DFT results

GW (G0W0 from r2SCAN) gives monoclinic CaGa4O7 in C2/c, #15 a calculated band gap of 5.31 eV.
DFT-HSE06 gives rhombohedral Na2TlSbCl6 in R3, #146 a calculated band gap of 4.07 eV.